crystal	symmetry	case	functional	result
CuTiO3	P-1	start: r²SCAN	spin-polarised G0W0@r2SCAN (with r2SCAN+U's spin-orbit coupling added)	spin–orbit-corrected G₀W₀(r²SCAN) bandgap 2.50 eV; exchange splitting of the conduction band edge from G0W0 on top of r2SCAN including spin-orbit coupling 0.00 eV; energy of the lowest unoccupied d level above the conduction band minimum (G0W0 on r2SCAN, with SOC) 0.00 eV
Rb$_{2}$GeBr$_{4}$	Pnma	(001) face	r²SCAN	E$_{surf}$ 0.1 J/m²
KPt$_{3}$Ga$_{2}$	P6/mmm	(20-21) face	r²SCAN	E$_{surf}$ 1.1 J/m²
Ir7Si4	R-3m	-	r²SCAN	mass density 15.24 g/cc; energy above the lowest-energy combination of other phases 14 meV/atom; cohesive energy (E$_{coh}$) 6.84 eV per atom; DOS at the Fermi level 0.57 per eV per atom
Zn$_{2}$In$_{2}$Al$_{7}$P$_{9}$	Imm2	-	r2SCAN+rVV10	mass density 3.22 g/cc; energy above the lowest-energy combination of other phases 75 meV/atom; cohesive energy (E$_{coh}$) 3.85 eV per atom
AgAlSiTe4	I-4	-	a fit to the RPA's screening (on r2SCAN's bands)	screening parameter μ 1.16 Å⁻¹
Mn13Ge2	P-1	-	r²SCAN	mean atomic volume 15 Å^3/atom
Li$_{2}$Ba$_{3}$(O$_{2}$)$_{4}$	P-1	-	HSE06	calculated smallest direct band-gap energy E$_{g}$,dir 4.38 eV; calculated band gap with SOC 4.31 eV; mass density 4.84 g/cc; energy above the lowest-energy combination of other phases 40 meV/atom
CaAl$_{2}$ThO$_{6}$	Pmn2$_{1}$	-	r²SCAN	mean atomic volume 10 Å^3/atom
Ru$_{7}$IrB$_{16}$	Imm2	-	a learned potential, harmonic, on a structure that the potential relaxed and DFT didn't	lowest Γ-point optical phonon frequency from a machine-learned potential (negative if imaginary) 106 cm^-1; maximum phonon frequency at Γ from a machine-learned interatomic potential (no NAC) 823 cm^-1; lowest vibrational wavenumber among modes that double the unit cell (machine-learned force field, negative when imaginary) 77 cm^-1; largest imaginary phonon frequency from a machine-learning potential (given as negative, 0 if none) 0 cm^-1; highest phonon wavenumber calculated with a machine-learning force field 829 cm^-1; MLIP-predicted mean phonon wavenumber 471 cm^-1
Na$_{3}$Li(C$_{2}$O$_{4}$)$_{2}$	P1	-	r²SCAN	E$_{form}$ -1.7 eV per atom
MnCu$_{5}$Sn$_{2}$	Amm2	-	r²SCAN	magnetic moment 0.0 μB per atom
Mg3ZnO4	I4/mmm	-	r²SCAN	calculated electronic band gap 3.3 eV
Ba$_{3}$AgCdS$_{3}$F$_{3}$	P-4m2	-	r²SCAN	magnetic moment 0.0 μB per atom
TiV$_{2}$C	Cmcm	-	r²SCAN	bulk modulus B$_{0}$ 226 GPa
CsCaAs	P4/nmm	-	HSE06	calculated electronic band gap 2.3 eV
MgCoGe	P4/nmm	(001) face	RPBE	E$_{ad}$ of C using RPBE 3.47 eV; energy of adsorption of CH$_{3}$ (GGA-RPBE) 0.77 eV; ΔE(*C) − ΔE(*CH$_{3}$) (GGA-RPBE) 2.70 eV
Ti$_{3}$TaRu$_{3}$Cu$_{2}$	I4mm	(110) face	the study of adsorption in HSE06 (starting from r2SCAN's structures)	energy of hydrogen adsorption with the Heyd–Scuseria–Ernzerhof (HSE06) functional -1.19 eV; energy of adsorption of CO from the Heyd–Scuseria–Ernzerhof (HSE06) functional -2.13 eV; HSE06 adsorption energy difference E$_{ads}$(H) − E$_{ads}$(CO) 0.94 eV
CaCoN	P4$_{2}$/mmc	-	r²SCAN	calculated smallest direct band-gap energy E$_{g}$,dir 0.19 eV
BiRhO	P4/nmm	-	r2SCAN+rVV10	E$_{form}$ -0.3 eV per atom
MnNi$_{3}$Si$_{8}$	Pm-3m	-	r²SCAN	shear modulus G 69 GPa; elastic modulus 181 GPa
Hf$_{3}$Co$_{2}$CuInSb$_{2}$	Imm2	-	r²SCAN	shear modulus G 82 GPa; elastic modulus 206 GPa
BiRhTeO$_{6}$	P-31c	-	r²SCAN	bulk modulus B$_{0}$ 154 GPa
Zr6IrTe2	P-62m	-	r²SCAN	bulk modulus B$_{0}$ 125 GPa
KInSe$_{2}$	I4/mcm	-	r²SCAN	E$_{form}$ -1.1 eV per atom
Pb2SnO6	P42/mnm	-	HSE06	calculated electronic band gap 0.8 eV
Cu$_{23}$ZnThAs$_{7}$S$_{32}$	Cm	-	r2SCANh	mass density 4.64 g/cc; energy above the lowest-energy combination of other phases 40 meV/atom
K$_{3}$SrTeBr$_{3}$	P4/mmm	-	r2SCAN+rVV10	E$_{form}$ -2.0 eV per atom
ordered Mg$_{0.5}$Zn$_{0.5}$O	Cmmm	-	r2SCAN+rVV10	E$_{form}$ -2.3 eV per atom
Sr3NTe	Pm-3m	-	r²SCAN	mass density 4.78 g/cc; energy above the lowest-energy combination of other phases 157 meV/atom; cohesive energy (E$_{coh}$) 3.56 eV per atom; DOS at the Fermi level 0.37 per eV per atom
MgGa$_{2}$Te$_{4}$	R-3m	-	HSE06	calculated smallest direct band-gap energy E$_{g}$,dir 0.65 eV; calculated band gap with SOC 0.36 eV
Ba5Mo3S11	Aem2	-	HSE06	calculated electronic band gap 1.0 eV